Relaxed structures from a DFT study of Co substituting for Ni at the coincidence interface of NiAl(110) with Ta-terminated WC-type TaN(0001)

They can include metastable forms and reference structures, such as a clean host or a free molecule. Learned potentials proposed many of the starting structures, and made any amorphous part.

A periodic cell (Al78CoN60Ni77Ta80, net moment 1.6 μB), relaxed in r2SCAN with the first 66 atoms held:
296
Lattice="-8.5906 8.0993 0 -5.7271 -12.149 0 -0.0582 0.4346 23.472" pbc="T T T"
Ni -6.718 -8.091 0.208
Ni -8.602 -3.862 0.227
Ni -9.191 -7.837 0.317
Ni -6.102 -4.305 0.259
Ni -3.56 -4.176 0.258
Ni -12.082 -3.805 0.308
Ni -11.728 -0.152 0.332
Ni -0.564 -0.095 0.284
Ni -8.913 0.208 0.302
Ni -9.167 4.173 0.252
Ni -5.968 4.305 0.345
Al -4.942 -9.923 0.364
Al -4.818 -6.424 0.356
Al -10.448 -5.653 0.384
Al -2.179 -2.166 0.442
Al -10.343 -2.115 0.378
Al -7.555 -1.764 0.414
Al -1.997 1.885 0.4
Al -10.459 2.085 0.374
Al -7.443 2.376 0.408
Al -7.668 6.096 0.378
Al -4.993 -2.033 0.492
Ni -3.462 -0.178 0.512
Ni -6.156 0.343 0.475
Al -4.598 2.141 0.517
Al -7.687 -6.005 0.758
N -4.347 -6.405 20.047
N -5.057 -9.253 20.054
N -7.192 -7.238 20.104
N -9.377 -5.212 20.108
N -6.496 -4.389 20.088
N -3.619 -3.574 20.053
N -11.529 -3.186 20.069
N -8.662 -2.391 20.101
N -5.774 -1.571 20.094
N -2.891 -0.736 20.09
N -10.801 -0.348 20.075
N -7.946 0.446 20.101
N -5.075 1.257 20.11
N -2.199 2.089 20.079
N -10.095 2.502 20.054
N -7.24 3.281 20.074
N -4.354 4.089 20.077
N -9.35 5.323 20.077
N -6.504 6.116 20.08
N -8.64 8.171 20.066
Ta -6.258 -10.439 21.516
Ta -8.389 -8.433 21.543
Ta -5.473 -7.631 21.539
Ta -10.57 -6.49 21.504
Ta -4.807 -4.744 21.475
Ta -12.706 -4.4 21.525
Ta -6.971 -2.798 21.55
Ta -4.045 -1.955 21.532
Ta -12.017 -1.556 21.528
Ta -1.183 -1.141 21.531
Ta -9.159 -0.771 21.541
Ta -11.3 1.288 21.519
Ta -8.502 2.066 21.524
Ta -5.632 2.887 21.543
Ta -10.563 4.123 21.522
Ta -7.689 4.861 21.549
Ta -7.681 -5.612 21.599
Ta -9.924 -3.611 21.555
Ta -6.274 0.002 21.598
Ta -3.388 0.92 21.597
Ni -3.38 -6.103 2.349
Ni -11.928 -1.972 2.341
Ni -6.305 -10.111 2.409
Al -4.818 -8.117 2.394
Ni -11.886 -5.939 2.377
Al -4.811 -4.053 2.413
Al -13.409 -3.99 2.358
Al -1.968 -4.04 2.374
Al -10.446 -3.923 2.402
Ni -8.965 -1.926 2.431
Al -1.958 -0.012 2.429
Al -10.434 0.054 2.373
Ni -9.018 2.125 2.376
Al -7.605 4.18 2.379
Ni -9.124 6.114 2.383
Al -7.704 -8.072 2.472
Ni -6.168 -6.073 2.538
Al -7.589 -3.968 2.471
Ni -3.462 -2.012 2.51
Ni -6.228 -1.934 2.543
Al -7.606 0.132 2.452
Al -4.809 0.068 2.519
Ni -3.341 2.048 2.527
Ni -6.153 2.143 2.495
Al -4.758 4.151 2.456
Ni -9.135 -5.991 2.58
Ni -11.94 -3.955 4.381
Ni -3.368 -3.968 4.426
Al -13.376 -1.963 4.389
Al -10.483 -1.96 4.413
Al -1.923 -1.974 4.449
Ni -11.908 0.045 4.383
Ni -0.495 0.044 4.417
Al -10.499 2.091 4.397
Ni -9.067 4.123 4.377
Al -7.632 6.143 4.405
Al -7.652 -10.069 4.487
Ni -9.104 -8.024 4.521
Ni -6.225 -8.038 4.455
Al -10.542 -5.997 4.519
Al -7.652 -6.018 4.521
Al -4.751 -6.03 4.465
Ni -9.063 -3.996 4.481
Ni -6.218 -4.02 4.492
Al -7.646 -1.964 4.526
Al -4.819 -1.962 4.539
Ni -3.369 0.042 4.512
Ni -9.053 0.074 4.458
Ni -6.228 0.081 4.542
Al -7.641 2.107 4.474
Al -4.781 2.089 4.536
Ni -6.2 4.104 4.454
Ni -6.192 -10.03 6.435
Al -4.746 -8.022 6.421
Ni -3.336 -5.97 6.442
Al -13.376 -3.979 6.405
Ni -11.931 -1.967 6.411
Al -10.506 0.065 6.437
Al -10.492 4.126 6.426
Al -7.622 4.101 6.449
Ni -9.046 6.138 6.447
Al -7.639 -8.018 6.509
Ni -11.967 -5.996 6.512
Ni -6.201 -6.016 6.519
Al -10.524 -4.001 6.472
Al -7.656 -3.987 6.544
Al -4.811 -3.964 6.468
Ni -9.101 -1.986 6.515
Ni -3.335 -1.954 6.5
Al -7.672 0.057 6.545
Al -1.911 0.079 6.46
Ni -9.092 2.096 6.471
Ni -3.342 2.117 6.534
Ni -9.095 -6.018 6.566
Ni -6.243 -1.943 6.581
Al -4.778 0.069 6.563
Ni -6.22 2.059 6.56
Al -4.805 4.109 6.553
Ni -12.026 -4.025 8.434
Ni -3.397 -3.934 8.387
Al -13.352 -1.946 8.436
Ni -11.916 0.048 8.428
Ni -0.478 0.111 8.406
Ni -9.025 4.082 8.401
Al -7.592 -9.989 8.518
Ni -6.119 -7.977 8.458
Al -4.752 -5.955 8.503
Al -10.545 -2.025 8.507
Al -1.847 -1.921 8.485
Ni -9.179 0.024 8.535
Ni -3.241 0.101 8.537
Al -7.705 2.019 8.549
Al -10.557 2.076 8.479
Al -7.665 6.086 8.533
Ni -9.038 -8.007 8.58
Al -10.573 -6.077 8.568
Al -7.619 -5.956 8.572
Ni -9.149 -4.022 8.566
Ni -6.175 -3.917 8.573
Al -7.703 -1.964 8.589
Al -4.741 -1.884 8.56
Ni -6.242 0.064 8.616
Al -4.726 2.072 8.586
Ni -6.265 4.012 8.601
Al -10.536 4.137 10.198
Al -13.573 -4.039 10.437
Ni -6.099 -9.803 10.467
Al -4.596 -7.961 10.456
Al -7.43 -7.81 10.539
Al -10.759 -4.231 10.51
Ni -11.994 -2.229 10.466
Al -1.833 0.26 10.542
Ni -6.044 -5.818 10.595
Ni -3.508 -5.767 10.636
Al -7.689 -3.998 10.571
Al -4.746 -3.611 10.573
Ni -6.388 -1.762 10.649
Al -10.603 -0.129 10.551
Al -4.643 -0.081 10.579
Al -7.837 0.22 10.591
Ni -6.027 1.889 10.62
Al -7.705 3.712 10.598
Al -4.746 4.102 10.58
Co -9.112 -5.994 10.677
Ni -9.174 -2.1 10.663
Ni -2.903 -1.837 10.71
Ni -3.19 2.229 10.655
Ni -8.97 5.864 10.7
Ni -6.431 5.941 10.695
Ni -9.627 2.042 10.766
Ta -6.286 -10.523 12.829
Ta -11.989 -1.505 12.831
Ta -10.55 4.108 12.827
Ta -8.501 -8.457 12.905
Ta -5.623 -7.642 12.891
Ta -10.549 -6.399 12.889
Ta -7.682 -5.665 12.876
Ta -4.843 -4.869 12.926
Ta -12.636 -4.389 12.886
Ta -9.773 -3.559 12.897
Ta -6.974 -2.776 12.906
Ta -4.188 -1.992 12.871
Ta -1.242 -1.184 12.883
Ta -9.117 -0.719 12.907
Ta -6.278 0.064 12.899
Ta -3.424 0.853 12.891
Ta -11.254 1.283 12.88
Ta -8.33 2.088 12.888
Ta -5.57 2.908 12.91
Ta -7.666 4.971 12.951
N -5.078 -9.271 14.322
N -9.346 -5.202 14.349
N -3.649 -3.592 14.321
N -11.483 -3.162 14.332
N -2.932 -0.769 14.331
N -10.789 -0.34 14.344
N -2.222 2.068 14.334
N -10.055 2.481 14.32
N -9.357 5.329 14.341
N -8.64 8.15 14.329
N -7.239 -7.246 14.359
N -4.354 -6.44 14.352
N -6.503 -4.411 14.354
N -8.637 -2.357 14.361
N -5.797 -1.566 14.36
N -7.915 0.466 14.371
N -5.069 1.273 14.356
N -7.207 3.315 14.382
N -4.365 4.123 14.372
N -6.479 6.146 14.366
Ta -6.261 -10.476 15.749
Ta -11.987 -1.56 15.75
Ta -10.555 4.107 15.742
Ta -8.412 -8.453 15.777
Ta -5.549 -7.647 15.762
Ta -10.552 -6.414 15.782
Ta -7.694 -5.614 15.779
Ta -4.83 -4.807 15.769
Ta -12.699 -4.386 15.762
Ta -9.836 -3.58 15.773
Ta -6.976 -2.779 15.783
Ta -4.114 -1.971 15.764
Ta -1.252 -1.156 15.761
Ta -9.121 -0.747 15.78
Ta -6.259 0.058 15.785
Ta -3.399 0.862 15.773
Ta -11.27 1.273 15.76
Ta -8.406 2.088 15.776
Ta -5.544 2.895 15.787
Ta -7.691 4.924 15.787
N -5.067 -9.259 17.198
N -7.217 -7.233 17.219
N -4.352 -6.427 17.201
N -9.358 -5.207 17.224
N -6.505 -4.402 17.22
N -3.631 -3.584 17.2
N -11.508 -3.18 17.207
N -8.646 -2.373 17.224
N -5.782 -1.564 17.223
N -2.919 -0.751 17.213
N -10.794 -0.348 17.207
N -7.928 0.459 17.225
N -5.065 1.267 17.229
N -2.204 2.078 17.212
N -10.079 2.491 17.2
N -7.215 3.294 17.225
N -4.352 4.102 17.224
N -9.366 5.324 17.206
N -6.497 6.136 17.217
N -8.645 8.159 17.2
Ta -6.259 -10.467 18.642
Ta -5.545 -7.631 18.647
Ta -4.829 -4.796 18.637
Ta -12.704 -4.398 18.648
Ta -11.989 -1.56 18.644
Ta -11.273 1.276 18.641
Ta -10.554 4.115 18.637
Ta -8.408 -8.448 18.663
Ta -10.556 -6.427 18.659
Ta -7.693 -5.614 18.681
Ta -9.842 -3.591 18.665
Ta -6.98 -2.778 18.669
Ta -4.109 -1.958 18.656
Ta -1.246 -1.15 18.652
Ta -9.127 -0.758 18.664
Ta -6.26 0.051 18.68
Ta -3.396 0.868 18.673
Ta -8.413 2.076 18.657
Ta -5.547 2.881 18.67
Ta -7.695 4.916 18.659

A periodic cell (Al78CoN60Ni77Ta80, net moment 1.5 μB), relaxed in r2SCAN with the first 66 atoms held:
296
Lattice="-8.5906 8.0993 0 -5.7271 -12.149 0 -0.0582 0.4346 23.472" pbc="T T T"
Ni -6.718 -8.091 0.208
Ni -8.602 -3.862 0.227
Ni -9.191 -7.837 0.317
Ni -6.102 -4.305 0.259
Ni -3.56 -4.176 0.258
Ni -12.082 -3.805 0.308
Ni -11.728 -0.152 0.332
Ni -0.564 -0.095 0.284
Ni -8.913 0.208 0.302
Ni -9.167 4.173 0.252
Ni -5.968 4.305 0.345
Al -4.942 -9.923 0.364
Al -4.818 -6.424 0.356
Al -10.448 -5.653 0.384
Al -2.179 -2.166 0.442
Al -10.343 -2.115 0.378
Al -7.555 -1.764 0.414
Al -1.997 1.885 0.4
Al -10.459 2.085 0.374
Al -7.443 2.376 0.408
Al -7.668 6.096 0.378
Al -4.993 -2.033 0.492
Ni -3.462 -0.178 0.512
Ni -6.156 0.343 0.475
Al -4.598 2.141 0.517
Al -7.687 -6.005 0.758
N -4.347 -6.405 20.047
N -5.057 -9.253 20.054
N -7.192 -7.238 20.104
N -9.377 -5.212 20.108
N -6.496 -4.389 20.088
N -3.619 -3.574 20.053
N -11.529 -3.186 20.069
N -8.662 -2.391 20.101
N -5.774 -1.571 20.094
N -2.891 -0.736 20.09
N -10.801 -0.348 20.075
N -7.946 0.446 20.101
N -5.075 1.257 20.11
N -2.199 2.089 20.079
N -10.095 2.502 20.054
N -7.24 3.281 20.074
N -4.354 4.089 20.077
N -9.35 5.323 20.077
N -6.504 6.116 20.08
N -8.64 8.171 20.066
Ta -6.258 -10.439 21.516
Ta -8.389 -8.433 21.543
Ta -5.473 -7.631 21.539
Ta -10.57 -6.49 21.504
Ta -4.807 -4.744 21.475
Ta -12.706 -4.4 21.525
Ta -6.971 -2.798 21.55
Ta -4.045 -1.955 21.532
Ta -12.017 -1.556 21.528
Ta -1.183 -1.141 21.531
Ta -9.159 -0.771 21.541
Ta -11.3 1.288 21.519
Ta -8.502 2.066 21.524
Ta -5.632 2.887 21.543
Ta -10.563 4.123 21.522
Ta -7.689 4.861 21.549
Ta -7.681 -5.612 21.599
Ta -9.924 -3.611 21.555
Ta -6.274 0.002 21.598
Ta -3.388 0.92 21.597
Ni -3.38 -6.105 2.344
Ni -11.927 -1.971 2.342
Ni -6.303 -10.11 2.408
Al -4.818 -8.115 2.395
Ni -11.884 -5.938 2.377
Al -13.408 -3.989 2.359
Al -4.808 -4.049 2.417
Al -1.971 -4.039 2.377
Al -10.444 -3.922 2.403
Ni -8.964 -1.926 2.429
Al -1.955 -0.009 2.428
Al -10.434 0.056 2.374
Ni -9.02 2.125 2.377
Al -7.604 4.181 2.378
Ni -9.124 6.114 2.381
Al -7.7 -8.069 2.475
Ni -6.167 -6.069 2.539
Al -7.586 -3.966 2.471
Ni -3.46 -2.006 2.513
Ni -6.226 -1.929 2.543
Al -7.606 0.134 2.451
Al -4.807 0.072 2.518
Ni -6.152 2.145 2.493
Ni -3.338 2.052 2.526
Al -4.756 4.153 2.457
Ni -9.132 -5.989 2.583
Ni -11.937 -3.952 4.381
Ni -3.366 -3.952 4.437
Al -13.374 -1.959 4.391
Al -10.483 -1.955 4.412
Al -1.919 -1.968 4.45
Ni -11.909 0.05 4.386
Ni -0.495 0.048 4.42
Al -10.499 2.097 4.396
Ni -9.065 4.128 4.375
Al -7.63 6.148 4.404
Al -7.646 -10.064 4.485
Ni -9.1 -8.029 4.529
Ni -6.221 -8.031 4.459
Al -10.538 -5.993 4.522
Al -7.651 -6.013 4.526
Al -4.747 -6.022 4.465
Ni -9.061 -3.989 4.481
Ni -6.217 -4.014 4.497
Al -7.644 -1.959 4.522
Al -4.817 -1.956 4.54
Ni -3.365 0.049 4.508
Ni -9.053 0.078 4.459
Ni -6.225 0.087 4.541
Al -7.641 2.112 4.471
Al -4.78 2.094 4.532
Ni -6.199 4.11 4.452
Ni -6.193 -10.019 6.437
Al -4.746 -8.014 6.429
Ni -3.332 -5.964 6.441
Al -13.374 -3.968 6.404
Ni -11.929 -1.958 6.414
Al -10.504 0.074 6.438
Al -10.486 4.133 6.427
Al -7.617 4.11 6.446
Ni -9.039 6.144 6.446
Al -7.639 -8.009 6.514
Ni -11.967 -5.985 6.511
Ni -6.198 -6.007 6.522
Al -10.519 -3.991 6.475
Al -7.655 -3.981 6.549
Al -4.807 -3.958 6.473
Ni -9.096 -1.969 6.503
Ni -3.331 -1.941 6.51
Al -7.666 0.065 6.542
Al -1.909 0.085 6.464
Ni -9.086 2.103 6.469
Ni -3.339 2.111 6.523
Ni -9.093 -6.01 6.578
Ni -6.244 -1.942 6.576
Al -4.778 0.075 6.56
Ni -6.22 2.07 6.553
Al -4.802 4.118 6.555
Ni -12.033 -4.007 8.431
Ni -3.386 -3.932 8.39
Al -13.359 -1.928 8.438
Ni -11.909 0.053 8.434
Ni -0.478 0.126 8.41
Ni -9.015 4.096 8.396
Al -7.598 -9.979 8.52
Ni -6.13 -7.96 8.47
Al -4.741 -5.951 8.499
Al -10.535 -2.017 8.503
Al -1.841 -1.906 8.487
Ni -9.158 0.029 8.53
Co -3.263 0.108 8.537
Al -10.545 2.083 8.474
Al -7.66 6.1 8.536
Ni -9.036 -7.992 8.578
Al -10.574 -6.063 8.572
Al -7.617 -5.942 8.582
Ni -9.145 -4.012 8.568
Ni -6.167 -3.912 8.585
Al -7.697 -1.965 8.591
Al -4.737 -1.883 8.562
Ni -6.223 0.069 8.612
Al -7.698 2.027 8.552
Al -4.726 2.088 8.582
Ni -6.258 4.026 8.6
Al -10.514 4.15 10.195
Al -13.57 -4.015 10.441
Ni -11.996 -2.198 10.448
Ni -6.106 -9.771 10.48
Al -4.584 -7.946 10.463
Al -7.446 -7.765 10.548
Al -10.772 -4.213 10.506
Al -10.587 -0.121 10.549
Al -1.831 0.27 10.538
Ni -5.982 -5.816 10.597
Ni -3.461 -5.762 10.614
Al -7.681 -4.019 10.576
Al -4.721 -3.615 10.574
Al -4.65 -0.075 10.581
Al -7.824 0.212 10.59
Ni -6.03 1.899 10.62
Ni -3.198 2.231 10.644
Al -7.694 3.725 10.595
Al -4.743 4.118 10.582
Ni -9.163 -5.963 10.699
Ni -9.171 -2.11 10.666
Ni -6.38 -1.774 10.651
Ni -2.904 -1.822 10.701
Ni -8.969 5.882 10.701
Ni -6.443 5.953 10.703
Ni -9.598 2.046 10.752
Ta -6.284 -10.526 12.831
Ta -11.989 -1.506 12.828
Ta -10.556 4.111 12.823
Ta -8.501 -8.46 12.905
Ta -5.633 -7.646 12.89
Ta -10.556 -6.406 12.9
Ta -7.683 -5.669 12.883
Ta -4.849 -4.874 12.922
Ta -12.636 -4.392 12.887
Ta -9.773 -3.564 12.893
Ta -6.978 -2.779 12.905
Ta -4.191 -1.994 12.871
Ta -1.248 -1.182 12.883
Ta -9.116 -0.719 12.907
Ta -6.279 0.064 12.899
Ta -3.424 0.852 12.89
Ta -11.256 1.285 12.875
Ta -8.331 2.09 12.885
Ta -5.569 2.911 12.909
Ta -7.669 4.972 12.951
N -5.078 -9.272 14.32
N -9.346 -5.206 14.35
N -3.652 -3.593 14.319
N -11.483 -3.164 14.331
N -2.934 -0.769 14.331
N -10.79 -0.341 14.341
N -2.223 2.067 14.335
N -10.057 2.481 14.318
N -9.36 5.33 14.34
N -8.64 8.148 14.33
N -7.24 -7.248 14.362
N -4.356 -6.441 14.351
N -6.505 -4.414 14.353
N -8.639 -2.359 14.359
N -5.799 -1.568 14.36
N -7.916 0.465 14.37
N -5.069 1.272 14.355
N -7.209 3.315 14.381
N -4.366 4.121 14.374
N -6.481 6.144 14.369
Ta -6.262 -10.477 15.749
Ta -11.987 -1.561 15.748
Ta -10.556 4.107 15.741
Ta -8.413 -8.454 15.778
Ta -5.549 -7.648 15.762
Ta -10.553 -6.415 15.785
Ta -7.695 -5.615 15.78
Ta -4.831 -4.808 15.768
Ta -12.7 -4.387 15.763
Ta -9.836 -3.581 15.772
Ta -6.977 -2.781 15.782
Ta -4.116 -1.971 15.764
Ta -1.254 -1.157 15.761
Ta -9.122 -0.748 15.778
Ta -6.26 0.057 15.784
Ta -3.4 0.861 15.773
Ta -11.271 1.272 15.757
Ta -8.407 2.088 15.774
Ta -5.546 2.894 15.787
Ta -7.693 4.923 15.787
N -5.067 -9.26 17.198
N -7.217 -7.234 17.22
N -4.352 -6.427 17.2
N -9.358 -5.207 17.224
N -6.505 -4.402 17.22
N -3.632 -3.585 17.199
N -11.508 -3.18 17.207
N -8.647 -2.374 17.224
N -5.783 -1.564 17.223
N -2.919 -0.751 17.213
N -10.795 -0.349 17.206
N -7.929 0.459 17.224
N -5.066 1.266 17.229
N -2.204 2.077 17.212
N -10.08 2.491 17.198
N -7.216 3.293 17.225
N -4.353 4.1 17.225
N -9.367 5.323 17.206
N -6.498 6.135 17.218
N -8.645 8.159 17.201
Ta -6.259 -10.467 18.642
Ta -5.545 -7.631 18.647
Ta -4.83 -4.797 18.637
Ta -12.704 -4.398 18.648
Ta -11.989 -1.561 18.644
Ta -11.274 1.276 18.64
Ta -10.555 4.115 18.637
Ta -8.408 -8.448 18.663
Ta -10.557 -6.428 18.659
Ta -7.693 -5.614 18.682
Ta -9.842 -3.591 18.665
Ta -6.981 -2.778 18.669
Ta -4.109 -1.958 18.656
Ta -1.246 -1.15 18.652
Ta -9.127 -0.758 18.663
Ta -6.26 0.051 18.679
Ta -3.396 0.868 18.673
Ta -8.413 2.076 18.656
Ta -5.548 2.88 18.67
Ta -7.695 4.916 18.659

A periodic cell (Al78CoN60Ni77Ta80, net moment 1.2 μB), relaxed in r2SCAN with the first 66 atoms held:
296
Lattice="-8.5906 8.0993 0 -5.7271 -12.149 0 -0.0582 0.4346 23.472" pbc="T T T"
Ni -6.718 -8.091 0.208
Ni -8.602 -3.862 0.227
Ni -9.191 -7.837 0.317
Ni -6.102 -4.305 0.259
Ni -3.56 -4.176 0.258
Ni -12.082 -3.805 0.308
Ni -11.728 -0.152 0.332
Ni -0.564 -0.095 0.284
Ni -8.913 0.208 0.302
Ni -9.167 4.173 0.252
Ni -5.968 4.305 0.345
Al -4.942 -9.923 0.364
Al -4.818 -6.424 0.356
Al -10.448 -5.653 0.384
Al -2.179 -2.166 0.442
Al -10.343 -2.115 0.378
Al -7.555 -1.764 0.414
Al -1.997 1.885 0.4
Al -10.459 2.085 0.374
Al -7.443 2.376 0.408
Al -7.668 6.096 0.378
Al -4.993 -2.033 0.492
Ni -3.462 -0.178 0.512
Ni -6.156 0.343 0.475
Al -4.598 2.141 0.517
Al -7.687 -6.005 0.758
N -4.347 -6.405 20.047
N -5.057 -9.253 20.054
N -7.192 -7.238 20.104
N -9.377 -5.212 20.108
N -6.496 -4.389 20.088
N -3.619 -3.574 20.053
N -11.529 -3.186 20.069
N -8.662 -2.391 20.101
N -5.774 -1.571 20.094
N -2.891 -0.736 20.09
N -10.801 -0.348 20.075
N -7.946 0.446 20.101
N -5.075 1.257 20.11
N -2.199 2.089 20.079
N -10.095 2.502 20.054
N -7.24 3.281 20.074
N -4.354 4.089 20.077
N -9.35 5.323 20.077
N -6.504 6.116 20.08
N -8.64 8.171 20.066
Ta -6.258 -10.439 21.516
Ta -8.389 -8.433 21.543
Ta -5.473 -7.631 21.539
Ta -10.57 -6.49 21.504
Ta -4.807 -4.744 21.475
Ta -12.706 -4.4 21.525
Ta -6.971 -2.798 21.55
Ta -4.045 -1.955 21.532
Ta -12.017 -1.556 21.528
Ta -1.183 -1.141 21.531
Ta -9.159 -0.771 21.541
Ta -11.3 1.288 21.519
Ta -8.502 2.066 21.524
Ta -5.632 2.887 21.543
Ta -10.563 4.123 21.522
Ta -7.689 4.861 21.549
Ta -7.681 -5.612 21.599
Ta -9.924 -3.611 21.555
Ta -6.274 0.002 21.598
Ta -3.388 0.92 21.597
Ni -3.38 -6.101 2.35
Ni -11.928 -1.971 2.342
Ni -6.304 -10.11 2.409
Al -4.817 -8.115 2.397
Ni -11.886 -5.939 2.377
Al -4.811 -4.051 2.413
Al -13.408 -3.99 2.358
Al -1.967 -4.039 2.377
Al -10.446 -3.923 2.404
Ni -8.966 -1.926 2.43
Al -1.957 -0.011 2.429
Al -10.436 0.055 2.374
Ni -9.019 2.123 2.378
Al -7.607 4.18 2.381
Ni -9.123 6.116 2.38
Al -7.702 -8.07 2.473
Ni -6.17 -6.071 2.539
Al -7.59 -3.967 2.473
Ni -3.46 -2.009 2.511
Ni -6.228 -1.932 2.543
Al -7.606 0.132 2.451
Al -4.808 0.07 2.519
Ni -6.153 2.143 2.494
Ni -3.34 2.051 2.526
Al -4.758 4.153 2.456
Ni -9.134 -5.989 2.582
Ni -11.942 -3.954 4.382
Ni -3.368 -3.966 4.426
Al -13.377 -1.961 4.391
Al -10.487 -1.957 4.412
Al -1.92 -1.975 4.448
Ni -11.908 0.048 4.392
Ni -0.494 0.046 4.415
Al -10.499 2.091 4.399
Ni -9.066 4.117 4.387
Al -7.633 6.142 4.405
Al -7.65 -10.067 4.485
Ni -9.102 -8.024 4.521
Ni -6.227 -8.035 4.458
Al -10.541 -5.994 4.522
Al -7.655 -6.014 4.526
Al -4.752 -6.028 4.465
Ni -9.064 -3.985 4.49
Ni -6.217 -4.018 4.494
Al -7.644 -1.961 4.524
Al -4.817 -1.961 4.538
Ni -3.367 0.044 4.512
Ni -9.054 0.073 4.455
Ni -6.229 0.083 4.543
Al -7.641 2.107 4.475
Al -4.78 2.09 4.532
Ni -6.197 4.105 4.455
Ni -6.197 -10.027 6.436
Al -4.752 -8.021 6.426
Ni -3.34 -5.967 6.439
Al -13.378 -3.976 6.406
Ni -11.935 -1.966 6.416
Al -10.507 0.067 6.444
Al -10.489 4.125 6.427
Al -7.618 4.103 6.449
Ni -9.044 6.138 6.447
Al -7.642 -8.015 6.513
Ni -11.968 -5.991 6.512
Ni -6.201 -6.012 6.52
Al -10.522 -3.997 6.477
Al -7.656 -3.984 6.549
Al -4.81 -3.962 6.471
Ni -9.101 -1.969 6.509
Ni -3.334 -1.956 6.5
Al -7.668 0.059 6.548
Al -1.91 0.077 6.46
Ni -9.088 2.086 6.484
Ni -3.342 2.108 6.522
Ni -9.096 -6.015 6.578
Ni -6.239 -1.945 6.578
Al -4.778 0.068 6.56
Ni -6.213 2.064 6.555
Al -4.801 4.112 6.556
Ni -12.027 -4.014 8.434
Ni -3.389 -3.937 8.385
Al -13.366 -1.942 8.44
Ni -11.919 0.041 8.434
Ni -0.482 0.111 8.406
Ni -9.018 4.091 8.4
Al -7.597 -9.982 8.519
Ni -6.122 -7.966 8.468
Al -4.748 -5.953 8.502
Al -10.539 -2.019 8.508
Al -1.849 -1.918 8.485
Co -9.163 0.035 8.537
Ni -3.253 0.106 8.534
Al -10.558 2.073 8.475
Al -7.665 6.095 8.534
Ni -9.037 -8 8.58
Al -10.575 -6.07 8.572
Al -7.619 -5.948 8.58
Ni -9.146 -4.018 8.567
Ni -6.176 -3.915 8.583
Al -7.701 -1.965 8.589
Al -4.737 -1.887 8.559
Ni -6.24 0.062 8.614
Al -7.699 2.021 8.558
Al -4.724 2.081 8.586
Ni -6.265 4.019 8.601
Al -10.522 4.138 10.195
Al -13.58 -4.026 10.441
Ni -6.116 -9.778 10.481
Al -4.592 -7.953 10.463
Al -7.442 -7.766 10.547
Al -10.768 -4.218 10.507
Ni -12.006 -2.212 10.456
Al -10.598 -0.126 10.547
Al -1.839 0.269 10.541
Ni -5.988 -5.814 10.6
Ni -3.468 -5.77 10.621
Al -7.689 -4.019 10.578
Al -4.724 -3.618 10.569
Ni -6.373 -1.778 10.648
Al -4.645 -0.079 10.579
Al -7.821 0.206 10.591
Ni -6.022 1.893 10.623
Al -7.695 3.722 10.6
Al -4.748 4.118 10.581
Ni -9.158 -5.97 10.697
Ni -9.165 -2.094 10.654
Ni -2.902 -1.833 10.713
Ni -9.59 2.029 10.732
Ni -3.187 2.249 10.659
Ni -8.978 5.87 10.698
Ni -6.448 5.952 10.7
Ta -6.285 -10.525 12.831
Ta -11.988 -1.505 12.829
Ta -10.549 4.103 12.822
Ta -8.499 -8.457 12.907
Ta -5.632 -7.644 12.891
Ta -10.555 -6.405 12.899
Ta -7.682 -5.668 12.884
Ta -4.846 -4.873 12.921
Ta -12.634 -4.39 12.886
Ta -9.773 -3.561 12.891
Ta -6.976 -2.779 12.903
Ta -4.189 -1.995 12.87
Ta -1.244 -1.183 12.881
Ta -9.116 -0.719 12.909
Ta -6.277 0.063 12.899
Ta -3.425 0.852 12.89
Ta -11.252 1.282 12.876
Ta -8.329 2.087 12.885
Ta -5.568 2.91 12.909
Ta -7.666 4.973 12.952
N -5.077 -9.271 14.321
N -4.354 -6.441 14.35
N -9.345 -5.205 14.349
N -3.649 -3.593 14.318
N -11.482 -3.163 14.331
N -2.933 -0.77 14.33
N -10.789 -0.342 14.343
N -2.221 2.068 14.335
N -10.054 2.48 14.319
N -9.358 5.329 14.339
N -8.639 8.149 14.33
N -7.239 -7.247 14.363
N -6.504 -4.413 14.352
N -8.638 -2.358 14.359
N -5.797 -1.568 14.359
N -7.915 0.464 14.371
N -5.069 1.272 14.356
N -7.207 3.314 14.38
N -4.364 4.121 14.375
N -6.479 6.145 14.368
Ta -6.261 -10.477 15.749
Ta -11.987 -1.561 15.749
Ta -10.555 4.107 15.74
Ta -8.413 -8.453 15.779
Ta -5.548 -7.647 15.763
Ta -10.552 -6.415 15.784
Ta -7.694 -5.614 15.78
Ta -4.829 -4.808 15.767
Ta -12.699 -4.387 15.763
Ta -9.835 -3.581 15.772
Ta -6.976 -2.781 15.782
Ta -4.114 -1.972 15.763
Ta -1.252 -1.157 15.76
Ta -9.121 -0.748 15.78
Ta -6.259 0.057 15.784
Ta -3.399 0.861 15.773
Ta -11.27 1.272 15.758
Ta -8.406 2.088 15.775
Ta -5.545 2.894 15.787
Ta -7.692 4.923 15.787
N -5.067 -9.26 17.198
N -7.217 -7.233 17.22
N -4.352 -6.427 17.2
N -9.358 -5.207 17.224
N -6.505 -4.402 17.22
N -3.631 -3.585 17.198
N -11.508 -3.18 17.207
N -8.646 -2.374 17.223
N -5.782 -1.565 17.222
N -2.919 -0.751 17.212
N -10.795 -0.349 17.206
N -7.928 0.459 17.224
N -5.065 1.266 17.228
N -2.204 2.077 17.212
N -10.079 2.491 17.199
N -7.215 3.293 17.224
N -4.352 4.101 17.225
N -9.366 5.323 17.205
N -6.498 6.135 17.218
N -8.645 8.159 17.2
Ta -6.259 -10.467 18.642
Ta -5.544 -7.631 18.648
Ta -4.829 -4.797 18.637
Ta -12.704 -4.398 18.648
Ta -11.988 -1.561 18.644
Ta -11.273 1.276 18.641
Ta -10.554 4.115 18.637
Ta -8.407 -8.448 18.663
Ta -10.556 -6.427 18.659
Ta -7.693 -5.614 18.682
Ta -9.842 -3.591 18.665
Ta -6.98 -2.778 18.669
Ta -4.109 -1.958 18.656
Ta -1.246 -1.15 18.652
Ta -9.127 -0.758 18.664
Ta -6.26 0.051 18.679
Ta -3.396 0.868 18.673
Ta -8.413 2.076 18.656
Ta -5.547 2.88 18.67
Ta -7.695 4.916 18.659
